Computed values

| Compound | Case | Functional | Remark | log₁₀ of the barrier-crossing rate (s⁻¹ per free site) from the gas phase at 25 °C and 1 Torr | log₁₀ of the barrier-crossing rate (s⁻¹ per free site) from the gas phase at 250 °C and 1 Torr | log₁₀ of the barrier-crossing rate (s⁻¹ per free site) from the gas phase at 600 °C and 1 Torr |
|---|---|---|---|---|---|---|
| α-quartz SiO2(0001) with 9.7 geminal silanols per nm² | etch step (*O)SiCl3 + HCl(g) → *OH + SiCl4(g) (HCl breaking the last Si-O back bond; once the site has reacted with 1 HCl), 1.44 nm² cell | transition-state theory on RPBE//r2SCAN+rVV10 | r2SCAN+rVV10 missed its lab check on barriers; a higher saddle may lie on the way | -40.7 | -22.4 | -12.5 |